Calculated properties

Crystal	Space group	Case	Method	Lattice constant a [Å]	Density [g/cm³]	Mean distance to the nearest neighbour [Å]	Shortest distance from Mo to its first shell of neighbours [Å]	Longest distance from Mo to its first shell of neighbours [Å]	Mean transverse strain [%]
WMoO6	Fm-3m, no. 225	under uniaxial strain of +1% in the [111] direction	GGA-PBE	7.648	5.580	1.910	1.909	1.909	-0.359